DFT results

transition-state theory on rev-vdW-DF2//r²SCAN+rVV10 run on amorphous HfO2 with 6.7×10¹⁴ OH/cm², reaction C5H9O2* + H2O → tBuCOOH + OH* at a full inhibitor layer of pivalic acid (bound by tBuCOOH + OH* → C5H9O2* + H2O; 3.3 per nm²), in-plane cell area 1.19 nm², pressure of the gas 10 Pa (remark: r2SCAN+rVV10 missed its lab check on layers' densities and losses; one patch of a glass that a learned potential made) finished: −kB d ln k_des/d(1/T) of the gaseous product at 250 °C = 0.77 eV, common logarithm of k_des in s⁻¹ for the volatile product at 250 °C = 11.4